Calculated properties

MS2 predicts that KLiIn2Se4 in I-4 (remark: doubtful: it includes the strain energy of another functional's geometry) has a formation energy of -0.87 eV/atom.